Simulation summary

With HSE06, we obtain for the H–Bi complex (H(i)–Bi(Ge)) in diamond-cubic germanium (charge-state-specific ground-state geometry) a formation energy change ΔE_form of the defect in charge state 0 for a -1.5% hydrostatic change in cell volume of 128 meV, a formation energy change ΔE_form of the defect in charge state 0 for a +1.5% hydrostatic change in cell volume of -125 meV, a strain-induced change in formation energy of the defect in charge state 0, most favourable orientation, (001) biaxial strain of -2% of 218 meV, a strain-induced change in formation energy of the defect in charge state 0, most favourable orientation, (001) biaxial strain of +2% of -222 meV, a formation energy at -1% strain under [110] uniaxial stress relative to the unstrained crystal, charge state 0, energetically most favourable orientation of 43 meV and a formation energy at +1% strain under [110] uniaxial stress relative to the unstrained crystal, charge state 0, energetically most favourable orientation of -65 meV.
With HSE06-D3(BJ)//r2SCAN+rVV10, we obtain for the reaction Zr* + F* + HBr(g) → ZrBr* + HF(g) at a top Zr atom (originally bonded to 6 F) on amorphous ZrF4 (1.39 nm² cell) (remark: not checked against measurements; one site of one small amorphous model) a reaction energy ΔE for taking up the ligand of 0.15 eV.
With HSE06 on r2SCAN geometries, we obtain for an O atom (bonded to 3 In at 2.05 to 2.16 Å) in amorphous In-Ga-Zn oxide (In:Ga:Zn = 5:1:6) (defect-free, quenched sample 5) (remark: such values missed their lab check; a learned potential made the glass) an electric quadrupole coupling constant C_Q of the O-17 nucleus of 5.95 MHz.
With r2SCAN + transition-state theory, we obtain for an O vacancy occupied by a single H atom in amorphous In-Ga-Zn-O (In:Ga:Zn = 2:1:2) (avg. over sites) (remark: a learned potential made the glass; not checked against measurements; in r2SCAN it would probably ionise first at some sites) a log₁₀ Γ (Γ in s⁻¹), minimum-barrier hop from metal-bonded H to hydroxyl, charge +1, T = 100 °C of -1.9.
With RPBE on rescaled r2SCAN geometries, we obtain for a free-standing 0.83 nm diameter [100] nanowire of AuAl2 (Fm-3m) (18 atoms per repeat, as Al12Au6, 300 K, current along the wire) (remark: not checked against measurements) a ballistic conductance Gb of 3.58 G₀, a Sharvin conductance per unit area of 0.498 ×10¹⁵ S/m², a ballistic G/A as a fraction of the bulk value of 0.685 and a conductivity relative to bulk at the same constant relaxation time of 0.346.
With harmonic transition-state theory on r2SCAN+rVV10//rev-vdW-DF2, we obtain for the reaction Hf(CH3O)(MeCp)2(CH3)(NH3)* → Hf(CH3O)(MeCp)2(CH3)(NH2)* + H* on Hf/N-terminated HfN(100) (remark: the same calculation in rev-vdW-DF2 missed its lab check on barriers; the barrier may be too low, as DFT didn't follow the whole path; the barrier may be far too high, as the path may not begin at the reactant's lowest pose) a lg(k_fwd/s⁻¹) at 200 °C of -10.1, a lg(k_fwd/s⁻¹) at 300 °C of -6.0, a lg(k_fwd/s⁻¹) at 400 °C of -3.1 and a log10 of the reverse rate coefficient in s⁻¹ per surface site at 300 °C, for unit coverages of the reacting species of -8.6.
Calculations on the reaction Co(iPr-dad)2* → Co(iPr-dad)* + iPr-dad* on Si-terminated CoSi2(111) precovered with 6.1 H per nm² (1.49 nm² cell, iPr-dad: 1,4-diisopropyl-1,4-diazabutadiene) with harmonic transition-state theory on RPBE//rev-vdW-DF2 (remark: a structure isn't fully relaxed; may be too fast, as any rise to the separated fragments isn't counted; the reactant is unbound in this method, so this means little) yield a lg(k_fwd/s⁻¹) at 200 °C of -8.3, a lg(k_fwd/s⁻¹) at 300 °C of -4.7 and a lg(k_fwd/s⁻¹) at 400 °C of -2.2.
Calculations on the reaction Rh(MeCp)(chd)* + O* → Rh(cyclo[C(CH2)CHCHCHCH])(chd)* + OH* on Rh(111) precovered with 7.6 O per nm² (1.57 nm² cell, chd: 1,3-cyclohexadiene) with harmonic transition-state theory on optB88-vdW//rev-vdW-DF2 (remark: the same calculation in rev-vdW-DF2 missed its lab check on clean surfaces' barriers; includes a transfer of charge that depends on the cell, and is probably overstated; the layer has a lower arrangement that the search missed; the layer rearranges into a higher form than its reference, and a lower one may exist; the search may have missed a lower arrangement of the layer; may be too fast, as any rise to the separated fragments isn't counted) yield a lg(kf/s⁻¹) at 200 °C, site-normalised, unit coverages of 1.2, a lg(kf/s⁻¹) at 300 °C, site-normalised, unit coverages of 3.1 and a lg(kf/s⁻¹) at 400 °C, site-normalised, unit coverages of 4.5.
With RPBE//rev-vdW-DF2, we obtain for SiH3N(CH3)2* → SiH2N(CH3)2* + H*, Co/Si-terminated CoSi(100), 2.6 acac nm⁻² precoverage (1.56 nm² cell, acac: acetylacetonate) (remark: it may split as it lands; the reactant is unbound in this method, so this means little) an activation energy (Ea) relative to the adsorbed reactant state of 0.92 eV.
With ωB97M-V/SMD//B3LYP-D4, we obtain for the NH3-assisted oxidation by H2O2 in water of the Si-Ge bond in a Si(OH)3-GeH3 cluster representing SiGe (1 mol dm⁻³ preassociated etchant, 3 further water molecules treated explicitly, oxidation in more than one elementary step) (remark: this method missed its lab check; the change with temperature is unreliable; ωB97M-V's barriers for Ge and SiGe are far above those from measured etch rates) a Gibbs free energy of activation ΔG‡ at 80 °C for the greatest climb from the reactants or any previously reached minimum of 67.4 kJ mol⁻¹ and a log10 of the reaction rate per bond in 1/s from the Eyring equation at 80 °C with the preassociated etchant complex at 1 M of 2.9.
With rev-vdW-DF2, we obtain for the band of the scissor of CH2 bonded to two Mo and N (one mode per cell) at the reacting site after the step NMe2* → MeN=CH2* + H* (earlier: NMe2 is adsorbed alone) on bare Mo(110) (1.1 nm² cell) (remark: such values missed their lab check in r2SCAN+rVV10; the product may have lower forms) an ω_harm of 1397 cm^-1.
With rev-vdW-DF2 on r2SCAN+rVV10 geometries, we obtain for the reaction Si-N + H2S → Si-SH + H-N of one molecule with one Si-N bond in SiOCN (amorphous, 11 at% H, model formula Si40O40N18C10H14) (for cleavage of one representative 1.74 Å bond between the attacked Si, bound to 3 O and 1 N, and the leaving N, bridging 1 H and 2 Si at 107° and 139° to the bond) (remark: not checked against measurements; the glass is a bond-switching model) a ΔE(free molecule + empty glass → pre-reaction complex) of -0.39 eV.
Calculations on near-interface In_Hf in an a-HfO2/a-InGaZn4O7 stack (interface 2, 6.0 Å into amorphous HfO2, O coordination 6, Fermi energy at the top of the a-InGaZn4O7 valence band, referenced to tetragonal In and hcp Hf) with HISS (remark: one site in one model; a hybrid's energy for a metal is a doubtful reference; not checked against measurements) yield a defect formation energy E_f for q = +1 of 5.90 eV, a defect formation energy E_f for q = 0 of 8.45 eV and a defect formation energy E_f for q = -1 of 10.22 eV.
Calculations on AlH3(N(CH3)3) adsorbed on Al-terminated Al3Ti(110) precovered with 3.6 CH3CH(CH3)O per nm² (supercell area of 1.4 nm²) with rev-vdW-DF2 (remark: the layer rearranges into a higher form than its reference, and a lower one may exist) yield a Bader charge on the adsorbate (net) of -0.83 e, a work function shift upon adsorption of -0.43 eV and an upper end of the adsorbate's harmonic vibrational spectrum of 3070 cm^-1.
Calculations on an O vacancy with added N near the interface of amorphous Al2O3 on β-Ga2O3(-201) (0.7 Å into the amorphous Al2O3 from interface 2) with HISS (remark: one site in one model; a metastable level in HSE06; the defect moves or rebonds away from this site; includes a wider rearrangement of the stack; an unsure charge correction; the same calculation in HSE06 missed its lab check) yield a (+4/+3) charge transition level above the VBM of β-Ga2O3 of 3.12 eV.
With HSE06 on r2SCAN geometries, we obtain for an O atom (bonded to 4 In at 2.12 to 2.25 Å) in amorphous phase of In-Ga-Zn-O with 3:1:1 cation stoichiometry (quenched structure 8, no defects) (remark: such values missed their lab check; a learned potential made the glass; the sign means little, as η is near 1) an electric quadrupole coupling constant C_Q of the O-17 nucleus of -3.49 MHz.